Computed values

α-quartz silica (space group P3_221, trigonal), Sn_Si–H_i center, charge 0, spin 1/2, about C1 symmetry, nucleus: O with 2 Si at 1.62 Å, 3.4 Å from the atom with the most spin
functional: DFT-HSE06
p-projected spin magnetization within the atom's PAW sphere: 0.005 electrons

low-density amorphous InGaZnO4 (5.53 g/cm³), Zn atom (bonded to 4 O at 1.93 to 2.04 Å), non-defective cell, melt-quench realization 8
functional: LAK on r2SCAN geometries
remark: such values missed their lab check; a learned potential made the glass
nuclear quadrupole coupling constant C_Q of ⁶⁷Zn: 18.0 MHz